Simulation summary

When Ti<sub>Zr</sub> in trigonal ZrTa<sub>2</sub>C<sub>3</sub> [P-3m1] (1-in-4 replacement) is calculated with SevenNet-0 (machine-learned potential), the substitutional energy is 0.1 eV.
We ran GGA-PBE on the (001) θ-Al<sub>2</sub>O<sub>3</sub> surface [C2/m] (film thickness 5.5 Å) and found that its specific surface energy is 0.9 J/m^2. In the lab, Al2O3 (phase not stated) shows a mean surface energy of 0.905 J/m² (face).
When rhombohedral SnZnSe<sub>2</sub> [R3m] is calculated with r2SCAN+D3(BJ), the V/N is 27 Å^3/atom.
When tetragonal Pb<sub>2</sub>TiNbO<sub>6</sub> [P4/mmm] is calculated with GGA-PBEsol, the mean density of states in a window of roughly ±0.4 eV centred on E<sub>F</sub> is 0.249 states/eV per atom.
We ran r²SCAN on the (110) monoclinic ordered W<sub>0.8</sub>Mo<sub>0.2</sub> surface [C2/m] (film thickness 12.7 Å) and found that its mean density of states in a window of roughly ±0.2 eV centred on E<sub>F</sub> is 0.656 states/eV per atom.
We ran r²SCAN on neutral Cu<sub>i</sub> in trigonal MgCd<sub>4</sub>ZnS<sub>6</sub> [P3m1] (relative to the pure elements, supercell of 36 atoms) and found that its defect formation energy is 2.4 eV.
We ran SevenNet-0 (machine-learned potential) on monoclinic Hf<sub>2</sub>Sn<sub>2</sub>S<sub>3</sub>Te<sub>4</sub>Se [Pm] (remark: doubtful: it includes the strain energy of another functional's geometry) and found that its mixing enthalpy with respect to Pm Hf<sub>2</sub>Sn<sub>2</sub>S<sub>3</sub>Se<sub>5</sub> and Pm Hf<sub>2</sub>Sn<sub>2</sub>S<sub>3</sub>Te<sub>5</sub> is -15.55 meV/atom.
When a (110)-oriented slab of PbSe (≈9-Å-thick layer) is calculated with GGA-PBEsol, the a is 4.314 angstrom, the b lattice parameter is 6.101 angstrom, the average nearest-neighbor distance is 2.854 angstrom and the thickness t measured between outermost atomic centres is 6.366 angstrom.
We ran DFT-LDA on cubic ordered HgSe<sub>0.75</sub>S<sub>0.25</sub> [P-43m] (remark: doubtful) and found that its Hill shear modulus is 12.36 GPa, its Hill Young's modulus E<sub>H</sub> is 34.68 GPa, its Poisson's ratio (Hill) is 0.403, its v<sub>L</sub> (polycrystal) is 3.060 km s⁻¹, its transverse sound velocity v<sub>t</sub> of the polycrystalline aggregate is 1.232 km s⁻¹ and its Debye temperature from elastic constants is 137.9 K.
When 2H-WSe<sub>2</sub> [P6<sub>3</sub>/mmc] is calculated with r2SCANh, the theoretical maximum gap around the Fermi energy is 1.484 eV and the theoretical occupied-unoccupied gap is 1.484 eV. Experimentally, it has a band gap of 1.2 eV (indirect).
When the (010) monoclinic Sc<sub>2</sub>InAlN<sub>4</sub> surface [C2/m] (film thickness 7.9 Å) is calculated with GGA-PBE, the EA is 3.3 eV.
When the (100) orthorhombic ordered Si<sub>2.5</sub>Ge<sub>1.5</sub>C surface [Imm2] (film thickness 3.5 Å) is calculated with GGA-PBEsol, the average nearest-neighbor distance is 2.019 angstrom, the film thickness (nucleus to nucleus) is 3.227 angstrom and the shortest interatomic contact is 1.783 angstrom.